Simulation summary

formula; symmetry; theory; result
SnSi3S8; I-4; r²SCAN+rVV10; cell volume per atom 24.3 Å^3/atom
Li₂Sr₃Fe₄O₁₁; Cmmm; r²SCAN+U; calculated energy band gap 0.00 eV